Simulation summary

Q: What does r2SCAN give for Zr3Pt2CuInSn2 (Imm2)?
A: The rigidity modulus is 67 GPa and the Young's modulus of elasticity is 172 GPa.